Computed values

PET-OMAD-S+D3(BJ) (machine-learned potential) run on S4SnTe (P2/m, monoclinic) finished: shear modulus (Hill average) = 23.11 GPa, Young's modulus (Hill average) = 57.95 GPa, Poisson's ratio (Hill average) = 0.254